When the (0001) surface of Ag2Bi2Al2S3Cl8 [P-62c] (ending in Cl over Al, from the bulk band edges) is calculated with r2SCAN+rVV10, the electron affinity χ is 4.75 eV.